{"formula": "Ir", "sg": "Fm-3m", "case": "unsupported (111) film with a thickness of 0.89 nm, made, 4 atomic layers, 300 K, current along [10-1], by projection on atomic spheres", "xc": "r2SCAN", "layer-resolved ballistic conductance fraction (layer 1 from the top) [%]": 27.4, "layer-resolved ballistic conductance fraction (layer 2 from the top) [%]": 22.6}
{"formula": "Nb", "sg": "Im-3m", "case": "unsupported (110) film with a thickness of 1.88 nm, made, 8 atomic layers, 300 K, current along [1-1-1], by projection on atomic spheres", "xc": "r2SCAN", "layer-resolved ballistic conductance fraction (layer 1 from the top) [%]": 13.0, "layer-resolved ballistic conductance fraction (layer 2 from the top) [%]": 10.2, "layer-resolved ballistic conductance fraction (layer 3 from the top) [%]": 13.0, "layer-resolved ballistic conductance fraction (layer 4 from the top) [%]": 13.8}
{"formula": "TaN", "sg": "P-6m2", "case": "free-standing 1.14 nm diameter [2-1-10] nanowire, 28 atoms per repeat, as Ta14N14, 300 K, current along the wire, by projection on atomic spheres", "xc": "r2SCAN", "remark": "magnetic here, unlike the bulk, perhaps spuriously", "ballistic conductance projected onto the under-coordinated atoms, normalised to the total [%]": 70.0}
{"formula": "NiAl", "sg": "Pm-3m", "case": "unsupported (111) film with a thickness of 0.74 nm, made, 9 atomic layers, both faces Al-terminated, with 7.1 H atoms/nm² adsorbed in an ordered layer on the top face, 300 K, current along [10-1], by projection on atomic spheres", "xc": "r2SCAN", "proportion of the total ballistic conductance G_bal in atomic plane 6 from the top (a plane of nickel) [%]": 24.6, "proportion of the total ballistic conductance G_bal in atomic plane 7 from the top (a plane of aluminum) [%]": 2.7, "proportion of the total ballistic conductance G_bal in atomic plane 8 from the top (a plane of nickel) [%]": 15.7, "proportion of the total ballistic conductance G_bal in atomic plane 9 from the top (a plane of aluminum) [%]": 2.7}